With r2SCAN ΔSCF on r2SCAN+rVV10 geometries, we obtain for an Al atom (bonded to 2 C and Cl, and to O of the surface) of intact adsorbed [AlMe2Cl]2 on α-cristobalite SiO2(101) with 4.9 Q³ silanols/nm² (coverage = 0.61/nm2) (remark: its lab check passed, but had no case like this; partly dissociated, with a bond stretched by over 18%; its calibration, in a metal, may not carry over) a BE(Al 2p3/2) relative to E_vac of the surface prior to adsorption (single-line experimental calibration) of 79.48 eV.
Calculations on an O atom (bonded to H and C, and to Hf of the surface) of intact adsorbed tBuOH on a-HfO2 with OH coverage of 6.7 nm⁻² (coverage = 0.84/nm2) with HSE06 ΔSCF on r2SCAN+rVV10 geometries (remark: its lab check passed, but had no case like this; one small patch, and a learned potential made the glass) yield a BE(O 1s) relative to E_vac of the surface prior to adsorption (single-line experimental calibration) of 537.99 eV and an O 1s core-level shift with respect to the substrate line of 3.64 eV.